First-principles data

tetragonal CsRb₂In₆ (I4/mmm, tetragonal) was studied in r²SCAN, where its theoretical band gap equals 0.00 eV.
Within GW (G₀W₀@r²SCAN), monoclinic Ba₂InV₃O₁₁ (P2₁/c, monoclinic) is found to have a theoretical band gap of 5.52 eV.
monoclinic La₃AuO₆ (P2₁/c, monoclinic) was studied in r²SCAN, where its theoretical band gap equals 2.42 eV.
Within r²SCAN+rVV10, orthorhombic PtSb₂ (Pnnm, orthorhombic) (no spin) is found to have a theoretical band gap of 0.00 eV. Measurements on PtSb2 (Pa-3) find a band gap of 0.11 eV (single crystal, thermal gap, from intrinsic region 120-300 K, resistivity vs temperature).
triclinic MgSO₃·5H₂O (P1, triclinic) was studied in r²SCANh, where its theoretical band gap equals 6.13 eV.
trigonal NiMnO₂ (P3m1, trigonal) was studied in r²SCAN, where its theoretical band gap equals 1.47 eV.
Within r²SCAN+rVV10, orthorhombic ZrSiSe₄ (Cmc2₁, orthorhombic) is found to have a theoretical band gap of 0.72 eV.
rhombohedral Co₃Zn₄ (R-3m, rhombohedral) was studied in r²SCAN, where its theoretical band gap equals 0.00 eV.
trigonal Gd₂UO₆ (P-3m1, trigonal) was studied in HSE06, where its theoretical band gap equals 3.22 eV.
Within r²SCAN+rVV10, triclinic InHfPSe₆ (P-1, triclinic) is found to have a theoretical band gap of 1.23 eV.
Within r²SCAN, CuSc3O5 (P63/mmc) is found to have a theoretical band gap of 1.75 eV.
monoclinic Cu₂RuO₅ (P2/m, monoclinic) was studied in HSE06, where its theoretical band gap equals 0.00 eV.
Within GW (G₀W₀@r²SCAN), rhombohedral Mg₃(BO₃)₂ (R-3c, rhombohedral) is found to have a theoretical band gap of 7.48 eV.
monoclinic NaAgCuAuS₂ (P2/c, monoclinic) was studied in HSE06, where its theoretical band gap equals 1.31 eV.
BaTiSnO5 (R3m) (no spin) was studied in r²SCAN, where its theoretical band gap equals 1.65 eV.
triclinic Li₄As₂O₇ (P-1, triclinic) was studied in DD-RSH-CAM with spin-orbit coupling, where its theoretical band gap equals 8.89 eV.